{"compound": "H2/NiSi2(111) (Si-terminated, Si precoverage 15.6 nm⁻²)", "system": "slab area 1.15 × 10⁻¹⁴ cm² per cell", "method": "RPBE//rev-vdW-DF2", "remark": "the same calculation in rev-vdW-DF2 missed its lab check on clean surfaces", "adsorption energy E_ads (negative = bound) [eV]": 0.01, "E_ads − E_ads(clean surface), positive if weaker [eV]": -0.01}
{"compound": "N2 on hydroxylated β-Ga2O3(010) with 5.8 nm⁻² terminal and 5.8 nm⁻² bridging OH", "system": "non-dissociative adsorption, θ = 0.73 nm⁻²", "method": "RPBE-D3//r²SCAN+rVV10", "remark": "not checked against measurements", "adsorption energy (negative if bound) [eV]": -0.16}
{"compound": "CH3* on Al3Ti(110) (Al-terminated) with 12.1 C per nm² pre-adsorbed", "system": "slab area 1.4 × 10⁻¹⁴ cm² per cell", "method": "RPBE//rev-vdW-DF2", "remark": "the same calculation in rev-vdW-DF2 missed its lab check on clean surfaces; the surface itself rearranges; the layer rearranges into a lower form than its reference; the search may have missed a lower arrangement of the layer; may include a further rebuilding of the surface", "adsorption energy E_ads (negative = bound) [eV]": -2.08, "E_ads − E_ads(clean surface), positive if weaker [eV]": -0.48}
{"compound": "aniline adsorbed on GaN(10-10), with one F on each top Ga and one H on each top N", "system": "non-dissociative adsorption, θ = 1.01 nm⁻²", "method": "HSE06-D3//r²SCAN+rVV10", "remark": "not checked against measurements", "adsorption energy (negative if bound) [eV]": -1.01}
{"compound": "WO2Cl2 on Si-terminated tetragonal WSi2(112) at an initial Si adatom coverage of 14.5 × 10¹⁴ cm⁻²", "system": "slab area 1.24 × 10⁻¹⁴ cm² per cell", "method": "optB88-vdW//rev-vdW-DF2", "remark": "the same calculation in rev-vdW-DF2 missed its lab check on clean surfaces; the surface itself rearranges; the search may have missed a lower arrangement of the layer", "adsorption energy E_ads (negative = bound) [eV]": -2.58}
{"compound": "pyridine adsorbed on GaAs(100)-(2×2), ending in As dimers with one H each", "system": "non-dissociative adsorption, θ = 0.78 nm⁻²", "method": "RPBE-D3//r²SCAN+rVV10", "remark": "not checked against measurements", "adsorption energy (negative if bound) [eV]": -0.44}
{"compound": "Cu(dmap)2 adsorbed on Al/Cu-terminated θ-CuAl2(101)", "system": "dmap: 1-dimethylamino-2-propoxide", "method": "rev-vdW-DF2", "remark": "this method missed its lab check; a bond is so stretched that an adsorbate may be little more than its pieces; some starts fell apart, so it may be short-lived", "adsorption energy E_ads (negative = bound) [eV]": -4.11, "formation energy (reference states: Cu(s), CH4(g), H2O(g), NH3(g), H2(g)) [eV]": 6.42}
{"compound": "AlEt3 adsorbed on hydroxylated wurtzite ZnO(0001), with 5.6 bridging OH per nm²", "system": "non-dissociative adsorption, θ = 0.92 nm⁻²", "method": "HSE06-D3//r²SCAN+rVV10", "remark": "not checked against measurements; the slab has an unscreened polarization field; counts from the monomer, though the vapour can be largely dimers; at best metastable, as a reacted form is lower in r2SCAN+rVV10; a bond of the surface opens", "adsorption energy (negative if bound) [eV]": -2.85}
{"compound": "MoF6 bound to hydroxylated bixbyite-phase In2O3(111), areal density of bridging OH 3.4/nm²", "system": "non-dissociative adsorption, θ = 0.56 nm⁻²", "method": "r²SCAN+rVV10", "remark": "not checked against measurements; at best metastable, as a reacted form is lower in r2SCAN+rVV10; a bond of the surface opens", "adsorption energy (negative if bound) [eV]": -2.20}
{"compound": "CH4 adsorbate on Rh(100)", "method": "r²SCAN+rVV10//rev-vdW-DF2", "remark": "the same calculation in rev-vdW-DF2 missed its lab check", "adsorption energy E_ads (negative = bound) [eV]": -0.22}
{"compound": "Pt(MeCp)Me3 adsorbed on chlorinated rutile TiO2(110), with 2.6 terminal Cl and 2.6 bridging Cl per nm²", "system": "non-dissociative adsorption, θ = 0.87 nm⁻²", "method": "r²SCAN+rVV10", "remark": "not checked against measurements; depends on the slab's thickness", "adsorption energy (negative if bound) [eV]": -1.04}
{"compound": "CH3* on NbSi2(10-12) (Si-terminated) with 5.2 I per nm² pre-adsorbed", "system": "slab area 1.53 × 10⁻¹⁴ cm² per cell", "method": "RPBE//rev-vdW-DF2", "remark": "the same calculation in rev-vdW-DF2 missed its lab check on clean surfaces", "adsorption energy E_ads (negative = bound) [eV]": -2.09, "E_ads − E_ads(clean surface), positive if weaker [eV]": -0.06}
{"compound": "EtSH adsorbed on Ge(110), with one H on each top Ge atom", "system": "coverage 0.74 per nm², intact", "method": "ωB97M-V//r²SCAN+rVV10", "remark": "not checked against measurements", "adsorption energy (negative if bound) [eV]": -0.33}
{"compound": "Ti(CH3)Cl3 adsorbate on a C54-type TiSi2(111) slab with Si termination and 3.7 preadsorbed N(CH3)2 per nm²", "system": "slab area 1.36 × 10⁻¹⁴ cm² per cell", "method": "rev-vdW-DF2", "remark": "this method missed its lab check on clean surfaces", "adsorption energy E_ads (negative = bound) [eV]": -0.55}
{"compound": "atomic Cl adsorbed on Si-terminated TaSi2(10-12) precovered with 15.7 Si per nm²", "system": "1.53 nm² cell", "method": "optB88-vdW//rev-vdW-DF2", "remark": "the same calculation in rev-vdW-DF2 missed its lab check on clean surfaces; the surface itself rearranges; the layer rearranges into a lower form than its reference; an adsorbed state may be short-lived; the layer has a lower arrangement that the search missed; the layer is metastable", "adsorption energy E_ads (negative = bound) [eV]": -3.75}
{"compound": "TaCl5 adsorbed on bare Al(111)", "system": "coverage 0.91 per nm², intact", "method": "vdW-DF2", "remark": "the same calculation in r2SCAN+rVV10 missed its lab check; the slab relaxes otherwise than in r2SCAN+rVV10", "adsorption energy (negative if bound) [eV]": -1.06}